With r2SCAN, we obtain for Sn₃Pd₃Mg₂ (P6₃/mcm, hexagonal) a DOS within ~0.4 eV of EF of 0.331 states/eV per atom.
Calculations on a neutral Pb_Ca center in PbCaSr₂Se₄ (P2/m, monoclinic) (32-atom cell, from the pure elements) with PBEsol yield a defect formation enthalpy ΔHf of 3.05 eV.
With r2SCAN, we obtain for MnCoLaSr₂O₇ (I4mm, tetragonal) a DOS within ~0.4 eV of EF of 0.166 states/eV per atom, a spin polarisation of the electronic states near the Fermi level of 8.61 % and a maximum site-projected spin moment of 2.810 Bohr magnetons.
Calculations on a sheet of NbOBr₂ with r2SCAN yield an ionization energy of 5.95 eV.